Na$_2$BaSrSb$_2$ [P-4m2]; LDA; E$_f$ -0.8 eV per atom
Ti$_2$TaGe$_3$ [Pmmm]; GGA-PBEsol; E$_f$ -0.3 eV per atom